Simulation summary

CoCuAl3 (I4mm), at the lattice parameters of RuCuAl3 by DFT-r2SCAN => mean distance to the nearest neighbour 2.547 Å, mean distance from the Co site to its 14 nearest neighbours 2.759 Å
Os3Pd4 (C2/m), at the lattice parameters of Fe3Pd4 by DFT-PBEsol => density of states within about 0.2 eV of the Fermi level 0.915 states/eV per atom, shear modulus (Hill average) 171.8 GPa, Young's modulus (Hill average) 447.3 GPa, Poisson's ratio (Hill average) 0.302, longitudinal speed of sound in a polycrystal 5.868 km/s, transverse speed of sound in a polycrystal 3.126 km/s
MoFe4Au (F-43m), -2% (001) biaxial strain by MACE-MPA-0 (machine-learned potential) => energy relative to the unstrained cell 10.21 meV/atom, mean in-plane stress, positive in tension -6.652 GPa
CeIrAl4Sn2 (P4/mmm) by DFT-HSE06 (remark: doubtful: it includes the strain energy of another functional's geometry) => formation energy -0.67 eV/atom
ScYAsSb (R3m) by r2SCAN+D3(BJ) => density of states within about 0.2 eV of the Fermi level 0.134 states/eV per atom
double perovskite barium nickel tungstate by DFT-PBEsol => shear modulus (Hill average) 74.91 GPa, Young's modulus (Hill average) 192.3 GPa, elastic constant C11 229.5 GPa, elastic constant C12 107.7 GPa, elastic constant C44 86.03 GPa, largest spin moment on one atom 1.580 μB; vs lab value: ordered moment = 2.3 μB (perovskite, for Ni, neutron diffraction)
Sc6RuTe2 (P-62m) by DFT-r2SCAN => density of states within about 0.2 eV of the Fermi level 0.946 states/eV per atom
InAlWO6 (P-31c), +2.4% biaxial strain in (11-20), no Poisson relaxation by DFT-HSE06 => calculated smallest direct gap 4.059 eV